formula & space group & method & remark & energy relative to the P-3m1 order with 8% unlike pairs [meV/atom] \\
\hline
Nb2CN & P3m1 & PBE & doubtful: it includes the strain energy of another functional's geometry & -15.17 \\